monoclinic S₂Se₄TeZn₇ (Cm) was studied in DFT-PBEsol, where its lowest optical-branch frequency at the BZ center (negative for an imaginary mode) equals 38.84 1/cm.